Simulation summary

hexagonal ordered Ge1.5Si1.5N4 [P-6, #174], +1.2% biaxial strain in the (0001) plane; HSE06; calculated smallest direct gap 4.489 eV
tetragonal Pb3SnS4 [P4/mmm, #123], +2.4% biaxial strain in the (110) plane; optB88-vdW; calculated smallest direct gap 0.180 eV